First-principles data

crystal & space group & case & functional & result \\
\hline
NiAs-type barium monoxide & #194 & - & rigid-ion Morse (force field) & lowest optical phonon frequency at Γ (imaginary shown as negative) 85.11 1/cm \\
Ga4As3Bi & Amm2 & - & PBEsol & average volume per atom 24.8 Å^3/atom \\
Cs3RbSe2 (cesium rubidium selenide) & #115 & - & PBEsol & second-order elastic constant C13 9.20 GPa; second-order elastic constant C33 23.79 GPa; second-order elastic constant C44 4.66 GPa; Hill-averaged Poisson ratio 0.324; longitudinal wave velocity of the polycrystalline aggregate 2.366 km/s; transverse wave speed c_T in a polycrystalline solid 1.206 km/s \\
Ba3Sb2O8 & #166 & -2.4% biaxial strain parallel to (0001) & PBEsol & strain-induced change in total energy 6.547 meV atom⁻¹; average in-plane stress (tensile positive) -2.653 GPa \\